Li₂NbSbSe₆ in No. 148 by PBE → average volume per atom 23.7 Å³ per atom
Sc2CrFeO6 in R3 by PET-OMat-S (machine-learned potential) → average volume per atom 11.1 Å³ per atom